Calculated properties

Compound & Symmetry & Case & Theory & Remark & E$_b$(solute–vacancy), with E$_b$ > 0 for attraction [eV] \\
\hline
molybdenum monocarbide & P$\bar{6}$m2 & vacancy-mediated Ir diffusion, on the Mo sublattice, in a pair with one Mo vacancy & PBEsol on r²SCAN geometries & not checked against measurements & 0.51 \\
niobium disilicide & P6$_2$22 & vacancy-mediated Ta diffusion, on the Nb sublattice, in a pair with one Nb vacancy & RPBE on r²SCAN geometries & not checked against measurements & 0.00 \\
IrAl intermetallic & Pm$\bar{3}$m & vacancy-mediated Si diffusion, on the Al sublattice, in a pair with one Al vacancy & PBEsol on r²SCAN geometries & not checked against measurements & 0.31 \\
Mo3Si & Pm-3n & V migration by the vacancy mechanism, on Mo's site, paired with a vacancy of Mo & optB86b-vdW on r²SCAN geometries & not checked against measurements & -0.04 \\